Computed values

| compound | space group | theory | shear modulus [GPa] | Young's modulus [GPa] |
|---|---|---|---|---|
| TlBaVO4 | Pnma | r²SCAN | 18 | 49 |
| Ag2HgSnTe4 | I-4 | r2SCAN+rVV10 | 13 | 35 |